{"compound": "diamond cubic silicon", "system": "F–C defect pair (Fᵢ–C_Si), charge 0, spin 1/2, about Cs symmetry, nucleus: Si with 4 Si at 2.33 to 2.36 Å, 3.47 Å from the atom with the most spin, mean of 2 alike", "method": "HSE06 hybrid DFT", "remark": "this charge is never the stable one; probably depends on the cell's size", "net unpaired spin inside the atomic Voronoi polyhedron [electrons]": 0.014, "l = 0 projected spin population in the atom's PAW sphere [electrons]": 0.002, "site-projected net spin of p character (PAW sphere) [electrons]": -0.001, "atomic d spin population ρd (PAW sphere) [electrons]": 0.001}
{"compound": "amorphous InGaZnO4 of low density (4.75 g/cm³)", "system": "O atom (bonded to 2 Ga and 1 Zn; 3.91 Å from the defect) at interstitial H (charge -1; as H on metal; nearest metals Ga at 1.6 Å, In at 2.6 Å, Zn at 2.7 Å, In at 3.4 Å and Ga at 3.6 Å)", "method": "HSE06 on r2SCAN geometries", "remark": "such values missed their lab check; a learned potential made the glass; usually not the lowest form at this charge", "¹⁷O quadrupolar coupling constant C_Q [MHz]": -5.21}